First-principles data

RuRb<sub>2</sub>O<sub>2</sub>Cl<sub>4</sub> (space group I4/mmm), keeping the Cs<sub>2</sub>RuO<sub>2</sub>Cl<sub>4</sub> lattice
functional: evGW@r2SCAN
theoretical bandgap energy: 5.41 eV

VTiHfN<sub>3</sub> (space group P3m1)
functional: hybrid DFT (HSE06)
C<sub>33</sub>: 499.6 GPa
C<sub>44</sub>: 205.3 GPa
Poisson's ratio ν<sub>H</sub> in the Hill approximation: 0.247
longitudinal acoustic velocity (polycrystalline average): 7.431 km/s
transverse elastic wave velocity in the polycrystal: 4.307 km/s
Debye temperature derived from elastic moduli: 664.0 K